beta-InSe in P63/mmc (uniaxial [0001] strain of +2%) was studied in PET-MAD-S 1.6+D3(BJ) (machine-learned potential), where its volume equals 29.9 Å³ per atom.
Within r2SCAN+D3(BJ), Sn2PtS6 in P-3m1 is found to have a hole mass (harmonic mean over directions) of 2.386 m_e, a shear modulus (Hill average) of 26.42 GPa, a Young's modulus (Hill average) of 65.32 GPa, an elastic constant C11 of 160.0 GPa and an elastic constant C12 of 43.06 GPa.